r2SCAN gives a (001)-oriented NbAu surface (Cmme) a vacuum work function of 4.3 eV.
r2SCAN gives a (110)-oriented L12 Fe₃Ga surface (Pm-3m) a vacuum work function of 4.1 eV.
r2SCAN gives the (01-16) surface of Mn2Fe7 (P-3m1) a vacuum work function of 4.0 eV.
r2SCAN gives a (102)-oriented FeAl surface (P4/mmm) a vacuum work function of 4.4 eV.
r2SCAN+rVV10 gives a (001)-oriented SiTe surface (Cmcm) a vacuum work function of 3.9 eV.
r2SCAN predicts that the (310) surface of HfZn (Pm-3m) has a vacuum work function of 4.0 eV.
r2SCAN predicts that a (11-20)-oriented Mn₄Fe₂Ga₃ surface (P-3m1) has a vacuum work function of 4.5 eV.
r2SCAN gives a (100)-oriented Sr₂NiNbO₆ surface (I4/m) a vacuum work function of 5.6 eV.
r2SCAN predicts that a (0001)-oriented Pt₂In₃ surface (P-3m1) has a vacuum work function of 4.1 eV.
r2SCAN gives a (11-22)-oriented C40 TaSi₂ surface (P6₄22) a vacuum work function of 4.6 eV. Experimentally, TaSi2 (P6222) has a work function of 4.71 eV (298 K).
PBEsol gives a (001)-oriented CuAuSn surface (I4/mmm) a vacuum work function of 4.6 eV.
r2SCAN predicts that the (011) surface of Y3Ni2Zn9 (Immm) (no spin) has a vacuum work function of 4.0 eV.
r2SCAN predicts that a (100)-oriented MnFe₄Ga surface (P-1) has a vacuum work function of 4.6 eV.
r2SCAN predicts that a (001)-oriented Co₂Sn surface (Cmcm) has a vacuum work function of 4.4 eV.
r2SCAN predicts that a (013)-oriented HfVMo surface (Imma) has a vacuum work function of 3.9 eV.
r2SCAN predicts that a (100)-oriented Zr₅Bi surface (Cmmm) has a vacuum work function of 3.7 eV.
r2SCAN gives a (010)-oriented Ca₂Zn₃Sn₆ surface (Cmcm) a vacuum work function of 4.3 eV.
r2SCAN gives a (001)-oriented SmPtGe₂ surface (Immm) a vacuum work function of 2.6 eV.
r2SCAN gives a (10-1)-oriented Zr₂NiAs surface (P2₁/m) (NM calculation) a vacuum work function of 3.1 eV.
r2SCAN gives a (151)-oriented MnFeB₃ surface (Cmcm) a vacuum work function of 4.6 eV.
r2SCAN gives a (112)-oriented ThCo₂Sn₂ surface (P4/nmm) a vacuum work function of 4.1 eV.
r2SCAN gives a (213)-oriented Fe₂Co surface (I4/mmm) a vacuum work function of 4.1 eV.
r2SCAN predicts that a (100)-oriented DyThNi₄ surface (F-43m) (NM calculation) has a vacuum work function of 3.2 eV.
r2SCAN gives a (112)-oriented TaFePd₆ surface (P4/mmm) a vacuum work function of 4.8 eV.
r2SCAN predicts that a (100)-oriented MnNi₂ surface (I4₁/amd) has a vacuum work function of 4.4 eV.
r2SCAN gives a (101)-oriented TaMnP surface (Pnma) a vacuum work function of 4.2 eV.
r2SCAN predicts that a (20-21)-oriented Nb₄GaC₂ surface (P6₃/mmc) has a vacuum work function of 3.8 eV.
r2SCAN gives the (110) surface of HfWTc2 (Fm-3m) a vacuum work function of 4.5 eV.
r2SCAN gives a (081)-oriented Mo₅B₆ surface (Cmmm) a vacuum work function of 4.8 eV.
r2SCAN predicts that the (001) surface of FeCoSi (Pnma) has a vacuum work function of 4.8 eV.
r2SCAN gives a (20-1)-oriented Gd₂PtGe₂ surface (C2/m) a vacuum work function of 3.0 eV.
r2SCAN predicts that the (101) surface of Zr2TiC2 (C2/m) has a vacuum work function of 3.4 eV.